[r²SCAN] cubic InP (F-43m, #216), ruthenium substitutional on indium, in the q = +1 charge state: interatomic separation r(Ru-P) for the 4 P atoms closest to Ru = 2.29 Å, force constant k of the Ru–P stretch (4 nearest P atoms) = 8.7 eV/Å²